Computed values

LuPdGe in P-62m
functional: r2SCAN, from the optical spectrum
Drude plasma energy ħω_p: 3.43 eV

SrMg5As4 in P-3m1, carriers: electrons
functional: a calculation of masses (PBEsol's bands fitted to HSE06's, without spin-orbit coupling)
smallest HSE06 direct gap between the first and second conduction bands near the band edge: 0.17 eV
HSE06-calculated limited DOS effective mass of electrons: 1.64 m₀

NaCu6Se4 in R-3m
functional: r2SCAN+rVV10
enthalpy of formation: -0.29 eV atom⁻¹

Ca2ReO5(CN) in P1
functional: r2SCAN meta-GGA
high-frequency dielectric constant ε∞: 2.96

Li2SrTiO4 in I-42m
functional: r2SCAN meta-GGA
density ρ: 3.69 g/cm^3
ΔE vs. competing phases: 8 meV/atom
cohesive energy Ec: 5.54 eV atom⁻¹

CaV2O6 in C2/m
functional: r2SCAN+rVV10
lowest zone-centre optical mode frequency: 101 1/cm
highest zone-centre phonon wavenumber with the longitudinal-optical (LO) correction: 1045 1/cm

CoAlSi in F-43m
functional: anisotropic Eliashberg theory in PBEsol
anisotropic Eliashberg Tc: 3.9 K

CsAsO2 in Pc
functional: r2SCAN+rVV10
enthalpy of formation: -1.66 eV atom⁻¹

ordered Hf0.5Zr0.5N in P6_3/mmc
functional: r2SCAN meta-GGA
enthalpy of formation: -1.91 eV atom⁻¹

Cs3P7 in P41, share: 20
functional: PBE0 with 20% exact exchange
Eg (PBE0, α = 20%): 3.51 eV

ScAsS in P4/nmm
functional: DFT (PBEsol)
net magnetic moment μ: 0.00 μB/atom

CsLuCdTe3 in Cmcm
functional: r2SCAN+rVV10
density ρ: 6.16 g/cm^3
ΔE vs. competing phases: -13 meV/atom
cohesive energy Ec: 3.61 eV atom⁻¹
lab value: density 6.106 g/cm³ (orthorhombic, X-ray density)